| formula | system | method | remark | result |
|---|---|---|---|---|
| C_O substitutional defect in the TiN(001)/m-ZrO2(010)/TiN(001) heterostructure | 3.1 Å from the electrode's outer plane at interface 1, in the monoclinic ZrO2, at a site bonded to 1 Ti + 2 Zr, 9.2×10¹³ per cm² | DFT (r2SCAN) | one site in one model; the defect moves or rebonds away from this site | change in the electrode's Bader electron count caused by the defect -0.59; shortest interatomic distance from the C atom to a bonded neighbor, Zr 2.03 Å; carbon Bader charge -1.81 e |
| interstitial O in a stack with an a-Al2O3 dielectric and Mo(110) top and bottom electrodes | 1.3 Å from the electrode's outer plane at interface 2, 8.9×10¹³ per cm² | LAK | one site in one model; unstable Bader basins | change in the electrode's Bader electron count caused by the defect -0.97; oxygen Bader charge -1.31 e |
| orthorhombic Hf0.5Zr0.5O2 MIM capacitor with (111)-oriented TiN electrodes, 5.6 added O atoms per nm² and one Hf replaced by Al | 7.8 Å from the electrode's outer plane at interface 1, in the orthorhombic Hf0.5Zr0.5O2, at a site bonded to 7 O, 6.3×10¹³ per cm² | DFT (r2SCAN) | one site in one model | change in the electrode's Bader electron count caused by the defect -0.36; aluminum Bader charge 2.60 e; shortest interatomic distance from the Al atom to a bonded neighbor, O 1.88 Å |
| an O vacancy in a stack of amorphous HfO2 between W(110) electrodes with 6.2 more O per nm² | 1.5 Å from the electrode's outer plane at interface 1, at a site bonded to 1 Hf + 2 W, 8.8×10¹³ per cm² | DFT (r2SCAN) | one site in one model | change in the electrode's Bader electron count caused by the defect 0.96; shortest W···W distance across the vacancy site 2.76 Å |
| O vacancy in an Pt(111)/monoclinic HfO2(010)/Pt(111) stack | 4.1 Å from the electrode's outer plane at interface 1, in the monoclinic HfO2, at a site bonded to 3 Hf, 9.4×10¹³ per cm² | LAK | one site in one model; the defect moves or rebonds away from this site; includes another atom's leaving its site; run without spin | change in the electrode's Bader electron count caused by the defect 0.93 |
| F on O's site in a stack of amorphous HfO2 and amorphous SiO2 between TiN(001) electrodes with 1.7 more O per nm² | 2.1 Å from the electrode's outer plane at interface 2 (with the amorphous SiO2), at a site bonded to 1 Si + 1 Ti, 8.6×10¹³ per cm² | LAK | one site in one model | change in the electrode's Bader electron count caused by the defect 0.47; fluorine Bader charge -0.90 e |
| an O vacancy in a stack of amorphous Al2O3 between Ru(0001) electrodes | 5.5 Å from the electrode's outer plane at interface 2, in the amorphous Al2O3, at a site bonded to 3 Al, 10.5×10¹³ per cm² | DFT (r2SCAN) | one site in one model | change in the electrode's Bader electron count caused by the defect 1.30; shortest Al···Al distance across the vacancy site 2.98 Å |
| N on O's site in a stack of amorphous HfO2 between TaN(001) electrodes | 8.2 Å from the electrode's outer plane at interface 1, in the amorphous HfO2, at a site bonded to 3 Hf, 8.0×10¹³ per cm² | LAK | one site in one model | change in the electrode's Bader electron count caused by the defect -0.06; nitrogen Bader charge -1.69 e |
| H on O's site in a stack of orthorhombic Hf0.5Zr0.5O2 between W(001) electrodes with 6.0 more O per nm² | 1.2 Å from the electrode's outer plane at interface 1, at a site bonded to 1 W + 2 Zr, 7.5×10¹³ per cm² | DFT (r2SCAN) | one site in one model; the defect moves or rebonds away from this site; includes another atom's leaving its site | change in the electrode's Bader electron count caused by the defect 0.45; shortest interatomic distance from the H atom to a bonded neighbor, W 1.97 Å; hydrogen Bader charge -0.52 e |
| V_O in W(110)/a-Al2O3/W(110) | 1.4 Å from the electrode's outer plane at interface 1, at a site bonded to 1 Al + 3 W, 8.8×10¹³ per cm² | DFT (r2SCAN) | one site in one model; unstable Bader basins | change in the electrode's Bader electron count caused by the defect 0.96 |
| V_O in Pt(111)/a-SiO2/Pt(111) | 1.7 Å from the electrode's outer plane at interface 2, at a site bonded to 2 Pt + 1 Si, 9.9×10¹³ per cm² | DFT (PBEsol) | one site in one model | change in the electrode's Bader electron count caused by the defect 0.91 |
| H interstitial in a Ti3AlC(001)/amorphous HfO2/Ti3AlC(001) stack | 0.9 Å from the electrode's outer plane at interface 1, 7.2×10¹³ per cm² | LAK | one site in one model | change in the electrode's Bader electron count caused by the defect -0.72; hydrogen Bader charge -0.85 e |
| N interstitial in a TiN(001)/amorphous HfO2/TiN(001) stack | 2.2 Å from the electrode's outer plane at interface 1, 8.6×10¹³ per cm² | DFT (PBEsol) | one site in one model; the defect moves or rebonds away from this site | change in the electrode's Bader electron count caused by the defect -1.19; nitrogen Bader charge -1.65 e |
| interstitial O in a stack of amorphous SiO2 between Mo(110) electrodes with 1.8 more O per nm² | 1.4 Å from the electrode's outer plane at interface 2, 8.9×10¹³ per cm² | LAK | one site in one model | change in the electrode's Bader electron count caused by the defect 0.29; oxygen Bader charge -1.53 e |
| interstitial N in a stack of amorphous SiO2 between TiN(001) electrodes with 1.7 more O per nm² | 2.0 Å from the electrode's outer plane at interface 1, 8.6×10¹³ per cm² | DFT (r2SCAN) | one site in one model | change in the electrode's Bader electron count caused by the defect -1.56; shortest interatomic distance from the N atom to a bonded neighbor, Si 1.67 Å; nitrogen Bader charge -1.66 e |
| interstitial H in a stack with an a-Al2O3 dielectric and Pt(111) top and bottom electrodes | 1.1 Å from the electrode's outer plane at interface 1, 9.9×10¹³ per cm² | DFT (r2SCAN) | one site in one model | change in the electrode's Bader electron count caused by the defect -0.03; shortest interatomic distance from the H atom to a bonded neighbor, Pt 1.73 Å; hydrogen Bader charge -0.01 e |
| interstitial H in a stack of amorphous SiO2 between TaN(001) electrodes with 4.0 more O per nm² | 1.6 Å from the electrode's outer plane at interface 1, 8.0×10¹³ per cm² | DFT (r2SCAN) | one site in one model | change in the electrode's Bader electron count caused by the defect -0.33; shortest interatomic distance from the H atom to a bonded neighbor, Ta 1.76 Å; hydrogen Bader charge -0.46 e |
| interstitial O in a stack of amorphous Ta2O5 between TiN(001) electrodes | 1.9 Å from the electrode's outer plane at interface 2, 8.6×10¹³ per cm² | DFT (PBEsol) | one site in one model | change in the electrode's Bader electron count caused by the defect -0.67; oxygen Bader charge -1.16 e |